Computed values

Task: estimate the MS-PBEl result for Hf1 Nb1 Se2 Te2 in Cm, No. 8 (remark: doubtful: it includes the strain energy of another functional's geometry).
Answer: heat of formation -0.80 eV per atom

Task: estimate the HSE06 result for Fe1 O6 Sr2 Ta1 in P4/mmm, No. 123.
Answer: maximum spin magnetic moment on a single atom 4.250 μB

Q: What does SevenNet-0 (machine-learned potential) give for Ga2 Ti5 Zn1 in I4/mmm, No. 139?
A: The Hill shear modulus is 20.44 GPa, the modulus of elasticity (Hill average) is 57.94 GPa, the elastic modulus C11 is 136.4 GPa, the elastic modulus C12 is 97.49 GPa, the elastic modulus C13 is 110.1 GPa and the elastic modulus C33 is 147.6 GPa.

Q: What does GAM give for Bi1 Ga1 S2 in R-3m, No. 166?
A: The mean atomic volume is 27.0 A^3/atom.

Q: What does PBEsol give for Bi1 Li3 Se4 in I-42m, No. 121?
A: The direction-averaged hole mass m_h (harmonic mean) is 0.409 m0 and the median photon energy of the optical transitions is 2.022 eV.

Q: What does r2SCAN give for Co4 Ga1 Mn3 in P4/mmm, No. 123?
A: The mean atomic volume is 11.5 A^3/atom.

Q: What does SevenNet-l3i5 (machine-learned potential) give for CuCoAl2 in P4/mmm (remark: without LO-TO splitting)?
A: The highest phonon wavenumber at q = 0 (without LO–TO splitting) is 313 1/cm.

Q: What does PET-OMAD-S (machine-learned potential) give for Cu2 Nb1 Pt5 in I4/mmm, No. 139?
A: The mean atomic volume is 14.3 A^3/atom.

Q: What does LDA give for Co1 Ir2 Zn1 in P4mm, No. 99 (remark: doubtful)?
A: The compression modulus is 270 GPa.

Task: estimate the PBEsol result for Ge1 Nd1 Pt2 Si1 in I4mm, No. 107 (+3.6% shear deformation between [001] and [100]).
Answer: spin polarization near E_F 50.60 %, maximum spin magnetic moment on a single atom 3.034 μB, E_strain 3.808 meV/atom and shear stress 2.125 GPa

Q: What does MACE-MPA-0+D3(BJ) (machine-learned potential) give for Bi2 Cu2 O2 S1 Se1 in P4mm, No. 99?
A: The elastic modulus C44 is 32.23 GPa, the polycrystalline Poisson's ratio ν (Hill average) is 0.335, the polycrystalline longitudinal sound velocity is 3.968 km/s, the polycrystalline shear wave velocity is 1.978 km/s and the Debye temperature (elastic) is 260.3 K.

Task: estimate the MACE-MPA-0 (machine-learned potential) result for Au5 Hf1 Y4 in P4/mmm, No. 123.
Answer: compression modulus 89 GPa